Computed values

| Crystal | Space group | Method | Result |
|---|---|---|---|
| Pt₂InSn | Pmmn | r2SCAN meta-GGA | states at the Fermi level 0.34 per eV per atom |
| LaRu₂Ge₂ | I4/mmm | r2SCAN meta-GGA | unscreened plasma energy of free electrons 3.98 eV; least unscreened plasma energy over polarisations 3.18 eV; lowest plasmon 14.37 eV; sunlight absorbed by an opaque piece 51 %; daylight through a 10 nm film 29 %; width of hyperbolic range 0.00 eV |
| ordered BaPd₂Sn₁.₅Ge₀.₅ | P-4m2 | r2SCAN meta-GGA | density 7.88 g/cm³ |
| Sc₄CuGa₃ | R-3m | r2SCAN meta-GGA | plasma frequency 3.16 eV; rms Fermi velocity 3.12 ×10⁵ m/s; resistivity times mean free path 17.6 ×10⁻¹⁶ Ω m²; lowest plasma frequency 3.01 eV; highest plasma frequency 3.23 eV; resistivity times mean free path along best axis 17.1 ×10⁻¹⁶ Ω m² |
| TiTaPt₂ | P4/mmm | r2SCAN meta-GGA | field gradient Vzz (Ti) 1.41 ×10²¹ V/m²; field gradient's asymmetry (Ti) 0.03; quadrupole coupling size (Ti) 8.42 MHz; highest NQR line (Ti) 1.80 MHz |
| Ta₂V₃Ge | P6₃/mmc | r2SCAN meta-GGA | calculated band gap with spin-orbit coupling 0.00 eV |
| Sc₃C₂Sb | P6₃/mmc | r2SCAN meta-GGA | mean Bader basin volume (Sc) 10.4 Å³; mean Bader basin volume (C) 17.8 Å³; mean Bader basin volume (Sb) 32.7 Å³ |
| SrCa₂BiN | P4/mmm | r²SCAN+rVV10 | nearest neighbours (Ca–N) 2.45 Å; nearest neighbours (Sr–N) 2.58 Å; nearest neighbours (Sr–Bi) 3.47 Å |